DFT results

Q: What does ωB97X-D3(BJ) give for gaseous GeCl3(NEtMe)⁺ (doublet, cation of: trichloro(ethylmethylamino)germane) (remark: the ion is at best metastable)?
A: The zero-point energy correction is 3.135 eV.

Q: What does ωB97X-D3(BJ) give for gaseous BBr3(PMe3)⁻ (doublet, in loosely held pieces, anion of: tribromo(trimethylphosphine)boron)?
A: The zero-point energy correction is 3.299 eV.